formula, symmetry, method, modulus of elasticity in shear [GPa], Young's modulus [GPa], experiment
NaSrGaO₃, "Pna2₁, No. 33", r2SCAN, 32, 84, -
RbHfZr₄O₂N₄, "P6̄m2, No. 187", r2SCAN, 107, 271, -
silica, "Ia3̄d, No. 230", r2SCAN, 35, 94, "SiO2 (amorphous, fused silica): Young's modulus 73.1 GPa (298 K); SiO2 (amorphous, silica glass): shear modulus 31.2 GPa"
ReGe2, I4/mmm, r2SCAN, 97, 248, -
magnesium phosphide, "P4₂/nmc, No. 137", r2SCAN, 30, 77, -
Hf₄TaC₅, "R3̄m, No. 166", r2SCAN, 209, 497, -
Ca₂CdO₃, "C2/m, No. 12", r2SCAN, 67, 171, -
FeIn₃₁O₄₈, "R3̄, No. 148", r2SCAN, 65, 172, -
LaBO3, P213, r2SCAN, 16.4, 47, -
BaReO₄, "Cmcm, No. 63", r2SCAN, 58, 146, -
Ag₂GaTe₃, "Imm2, No. 44", r2SCAN, 9, 26, -
TlTa6S4, Pmc21, r2SCAN, 20, 53, -
TiWMn₂, "Fm3̄m, No. 225", r2SCAN, 134, 343, -
KRh₂GeAs, "Cmcm, No. 63", r2SCAN, 26, 65, -
defect chalcopyrite HgAl₂Te₄, -, r²SCAN+rVV10, 18, 47, -
Mn₃Co₄Al, "I4/mmm, No. 139", r2SCAN, 125, 311, -